First-principles data

At the PBEsol level, wolfram [No. 229] (isotropic in-plane tensile strain, (110) orientation, out-of-plane lattice spacing optimized) shows a mean in-plane true stress (at 0.8% biaxial strain) of 4.32 GPa, a mean in-plane true stress (at 2% biaxial strain) of 10.2 GPa, a mean in-plane true stress (at 4% biaxial strain) of 18.1 GPa, a mean in-plane true stress (at 6% biaxial strain) of 24.2 GPa and a mean in-plane true stress (at 8% biaxial strain) of 28.3 GPa.

At the r2SCAN+rVV10 level, the reaction Si-C + NH3 → Si-NH2 + H-C of one molecule with one Si-C bond in hydrogenated amorphous SiCN with 21 atomic percent hydrogen (simulated as Si₄₆N₃₂C₂₆H₂₈) (site-averaged over 3 representative bonds) (remark: barely checked against measurements; the glass is a bond-switching model; this glass's gap and easiest reactions may be those of defects; probably about 0.2 eV too low, to judge by coupled cluster on molecules; many such bonds gave no path; at some sites a higher saddle may lie on the way; at some sites it includes the molecule's move from another atom, where it may react more easily) shows an activation barrier (from the molecule's lowest state beside the bond) of 1.76 eV.